According to transition-state theory on rev-vdW-DF2//r²SCAN+rVV10, the reaction [CH3O]* + Mo(CO)6 → [CH3O]Mo(CO)5* + CO at a full inhibitor layer of trimethoxy(propyl)silane (bound by Si(nPr)(OMe)3 → SiC5H13O2* + CH3O*; 1.7 per nm²), less one molecule per cell, on bare TiN(100) (1.78 nm² cell, gas at 10 Pa) (remark: not checked against measurements; an upper limit; with estimated vibrations) has a log10 of the reaction probability at 250 °C of -1.3.